compound; space group; case; functional; calculated electronic band gap [eV]
Ni6Ge2P; P-62m, no. 189; (0001) in-plane biaxial strain of +2%; WC; 0.0
TiAgAl2; P4/mmm, no. 123; P = 4.5 GPa; PBE; 0.0